Computed values

* CoCu (space group P-6m2): optB86b-vdW DOS within ~0.2 eV of EF 1.052 states/eV per atom, avg. Fermi velocity vF 3.091 10⁵ m/s, spin polarization around the Fermi energy -67.82 %, max. atomic spin moment ms 1.621 μB
* NiPtW₂ (space group C2/m): PBE DOS within ~0.2 eV of EF 0.882 states/eV per atom, avg. Fermi velocity vF 4.427 10⁵ m/s
* SbB₂P₃ (space group P3m1): r2SCAN DOS within ~0.2 eV of EF 0.165 states/eV per atom
* Sn₂MnBa (space group I4/mmm): RPBE DOS within ~0.2 eV of EF 0.793 states/eV per atom, max. atomic spin moment ms 3.768 μB
* GaInSbAs (space group R3m): SCAN DOS within ~0.2 eV of EF 0.108 states/eV per atom
* B2 AgMg (space group Pm3̄m): PBE DOS within ~0.2 eV of EF 0.288 states/eV per atom, avg. Fermi velocity vF 12.62 10⁵ m/s
* Ti (space group Fm-3m), +0.8% uniaxial strain along [110]: PBEsol DOS within ~0.2 eV of EF 1.659 states/eV per atom, avg. Fermi velocity vF 3.535 10⁵ m/s, total energy per atom referenced to zero strain 0.186 meV per atom, applied uniaxial stress (σ > 0 for tension) 0.876 GPa
* IrTiSi₂ (space group Pmmm): PBE DOS within ~0.2 eV of EF 0.532 states/eV per atom, avg. Fermi velocity vF 4.380 10⁵ m/s
* Pt₂Pd₃Ge₂Sn₃ (space group P3m1), at 6 GPa: r2SCAN DOS within ~0.2 eV of EF 0.434 states/eV per atom
* rutile NbO2 (space group P42/mnm): LAK DOS within ~0.2 eV of EF 0.483 states/eV per atom
* Ti2SiGe (space group Pmmm): PBEsol DOS within ~0.2 eV of EF 0.588 states/eV per atom
* TaTiGe₂Si₂ (space group F222): r2SCAN DOS within ~0.2 eV of EF 0.274 states/eV per atom
* In₃Ag (space group Cmmm): r2SCAN DOS within ~0.2 eV of EF 0.378 states/eV per atom, avg. Fermi velocity vF 11.94 10⁵ m/s
* Au3In3N2Sb2 (space group P4mm), on the lattice of Au3In3N2Bi2: r2SCAN DOS within ~0.2 eV of EF 0.396 states/eV per atom
* Nb₂CaSrO₆ (space group Fm3̄m): LDA DOS within ~0.2 eV of EF 0.243 states/eV per atom
* Ni6BSi2 (space group P-62m), -1% biaxial strain in the (0001) plane: PBEsol DOS within ~0.2 eV of EF 0.446 states/eV per atom
* ordered TiS₁.₅Se₀.₅ (space group P3m1): rev-vdW-DF2 DOS within ~0.2 eV of EF 0.206 states/eV per atom
* Co₂CsAs₂ (space group I4/mmm): r2SCAN DOS within ~0.2 eV of EF 0.464 states/eV per atom
* Rh₂LiAs (space group Fm3̄m): PBEsol DOS within ~0.2 eV of EF 0.551 states/eV per atom, avg. Fermi velocity vF 2.883 10⁵ m/s
* NiCoTe₂ (space group P3̄m1), +2% uniaxial strain along [0001]: PBEsol DOS within ~0.2 eV of EF 0.823 states/eV per atom, avg. Fermi velocity vF 3.240 10⁵ m/s, total energy per atom referenced to zero strain 3.052 meV per atom, applied uniaxial stress (σ > 0 for tension) 2.453 GPa
* LaCeMg₂ (space group Fm3̄m): r2SCAN+rVV10 DOS within ~0.2 eV of EF 1.753 states/eV per atom, avg. Fermi velocity vF 1.509 10⁵ m/s, spin polarization around the Fermi energy 46.54 %, max. atomic spin moment ms 0.952 μB
* In (space group I-43d), -1% biaxial strain in the (001) plane: r2SCAN+D3(BJ) (remark: doubtful: the k-mesh, or the interpolation on it, may be too coarse) DOS within ~0.2 eV of EF 0.470 states/eV per atom
* PdNiGeSi (space group Pmn21): PBE DOS within ~0.2 eV of EF 0.276 states/eV per atom
* CuZn3O4 (space group Cm): r2SCAN+D3(BJ) DOS within ~0.2 eV of EF 0.517 states/eV per atom